Calculated properties

* amorphous InGaZnO4 cooled from the melt at 270 K/ps, Zn atom (bonded to 4 O at 1.90 to 2.01 Å) (the lower in coupling of 2 such), quenched structure 5, no defects: DFT (r2SCAN) (remark: such values missed their lab check; a learned potential made the glass) quadrupole coupling C_Q of ⁶⁷Zn -17.7 MHz, field-gradient asymmetry η 0.49
* In-Ga-Zn oxide (amorphous, 4:1:1 metal atomic ratio), Zn atom (bonded to 4 O at 1.93 to 2.14 Å), quenched structure 1, no defects: HSE06 on r²SCAN geometries (remark: such values missed their lab check; a learned potential made the glass) quadrupole coupling C_Q of ⁶⁷Zn 25.3 MHz
* amorphous In-Ga-Zn oxide (In:Ga:Zn = 1:1:4), Zn atom (neighbours O at 2.07, 2.10, 2.13 and 2.27 Å; H at 1.67 Å; nearest metal In at 2.80 Å; 1.67 Å from the defect) at an O vacancy holding one H (charge -1; as H on metal; the missing O was bonded to 1 In and 3 Zn; nearest metals Ga at 1.5 Å, In at 1.8 Å, Zn at 2.5 Å, Zn at 2.6 Å and Zn at 3.3 Å): HSE06 on r²SCAN geometries (remark: such values missed their lab check; a learned potential made the glass; metals trap two of the electrons, and in HSE06 such forms are almost never as stable as charge +1) quadrupole coupling C_Q of ⁶⁷Zn -17.7 MHz, field-gradient asymmetry η 0.74
* In-Ga-Zn oxide (amorphous, 1:3:6 metal atomic ratio), Zn atom (bonded to 4 O; 3.84 Å from the defect) (the higher in coupling of 2 such) at an O vacancy holding one H (charge -1; as H on metal; the missing O was bonded to 2 Ga and 1 Zn; nearest metals Ga at 1.8 Å, Zn at 2.0 Å, Ga at 2.4 Å, Zn at 2.5 Å and Zn at 3.1 Å): HSE06 on r²SCAN geometries (remark: such values missed their lab check; a learned potential made the glass; it may ionize in a larger cell; metals trap two of the electrons, and in HSE06 such forms are almost never as stable as charge +1; the sign means little, as η is near 1) quadrupole coupling C_Q of ⁶⁷Zn -18.6 MHz
* amorphous In-Ga-Zn oxide (In:Ga:Zn = 1:1:2), Zn atom (bonded to 4 O; 3.83 Å from the defect) at an O vacancy holding two H (charge 0; as two H on metals; the missing O was bonded to 1 In, 1 Ga and 2 Zn; nearest metals In at 1.9 Å, Zn at 2.4 Å, Zn at 2.4 Å, Ga at 2.7 Å and Zn at 3.4 Å): HSE06 on r²SCAN geometries (remark: such values missed their lab check; a learned potential made the glass; includes a lasting rearrangement of the glass) quadrupole coupling C_Q of ⁶⁷Zn -13.8 MHz
* amorphous In-Ga-Zn oxide (In:Ga:Zn = 1:3:2), Zn atom (bonded to 4 O and 1 H; to 4 O without the defect; 1.84 Å from the defect) at an O vacancy holding one H (charge +1; as H on metal; the missing O was bonded to 2 Ga and 1 Zn; nearest metals Ga at 1.7 Å, Zn at 1.9 Å, Ga at 2.1 Å, Ga at 2.9 Å and In at 3.5 Å): HSE06 on r²SCAN geometries (remark: such values missed their lab check; a learned potential made the glass) quadrupole coupling C_Q of ⁶⁷Zn 15.7 MHz
* In-Ga-Zn oxide (amorphous, 2:1:1 metal atomic ratio), Zn atom (bonded to 4 O; to 5 O without the defect; 3.87 Å from the defect) at an O vacancy (charge 0; the missing O was bonded to 1 In, 1 Ga and 1 Zn; nearest metals Zn at 1.5 Å, Ga at 1.7 Å, In at 2.1 Å, Ga at 2.9 Å and Zn at 3.5 Å): LAK on r²SCAN geometries (remark: such values missed their lab check; a learned potential made the glass) quadrupole coupling C_Q of ⁶⁷Zn -23.3 MHz
* a-Ga-Zn-O (cation ratio Ga:Zn = 1:2), Zn atom (bonded to 4 O; 2.98 Å from the defect) at an O vacancy (charge 0; the missing O was bonded to 4 Zn; nearest metals Zn at 1.5 Å, Zn at 1.5 Å, Zn at 1.8 Å, Ga at 2.9 Å and Zn at 3.0 Å): LAK on r²SCAN geometries (remark: such values missed their lab check; a learned potential made the glass) quadrupole coupling C_Q of ⁶⁷Zn 23.3 MHz
* In-Ga-Zn oxide (amorphous, 3:1:2 metal atomic ratio), Zn atom (bonded to 4 O at 1.90 to 2.04 Å), quenched structure 7, no defects: HSE06 on r²SCAN geometries (remark: such values missed their lab check; a learned potential made the glass) quadrupole coupling C_Q of ⁶⁷Zn 15.2 MHz
* a-Ga-Zn-O (cation ratio Ga:Zn = 5:1), Zn atom (bonded to 4 O at 1.94 to 2.04 Å), quenched structure 2, no defects: DFT (r2SCAN) (remark: such values missed their lab check; a learned potential made the glass) quadrupole coupling C_Q of ⁶⁷Zn -16.3 MHz, field-gradient asymmetry η 0.87
* a-In-Zn-O (cation ratio In:Zn = 1:1), Zn atom (bonded to 5 O; to 4 O without the defect; 2.64 Å from the defect) at interstitial H (charge +1; as a hydroxyl; nearest metals Zn at 2.5 Å, In at 2.6 Å, In at 2.6 Å, Zn at 2.6 Å and Zn at 2.9 Å): HSE06 on r²SCAN geometries (remark: such values missed their lab check; a learned potential made the glass; includes a lasting rearrangement of the glass) quadrupole coupling C_Q of ⁶⁷Zn 15.0 MHz
* amorphous In-Ga-Zn oxide (In:Ga:Zn = 5:1:3), Zn atom (bonded to 4 O at 1.95 to 2.03 Å), defect-free, quenched sample 1: DFT (r2SCAN) (remark: such values missed their lab check; a learned potential made the glass; the sign means little, as η is near 1) quadrupole coupling C_Q of ⁶⁷Zn 14.1 MHz, field-gradient asymmetry η 0.95
* a-In-Zn-O (cation ratio In:Zn = 1:3), Zn atom (bonded to 5 O; 2.70 Å from the defect) at interstitial H (charge +1; as a hydroxyl; nearest metals Zn at 2.5 Å, Zn at 2.5 Å, Zn at 2.6 Å, Zn at 2.6 Å and Zn at 2.6 Å): LAK on r²SCAN geometries (remark: such values missed their lab check; a learned potential made the glass; includes a lasting rearrangement of the glass) quadrupole coupling C_Q of ⁶⁷Zn -16.7 MHz
* In-Ga-Zn oxide (amorphous, 5:1:6 metal atomic ratio), Zn atom (bonded to 4 O at 1.94 to 2.14 Å), quenched structure 3, no defects: LAK on r²SCAN geometries (remark: such values missed their lab check; a learned potential made the glass) quadrupole coupling C_Q of ⁶⁷Zn -25.1 MHz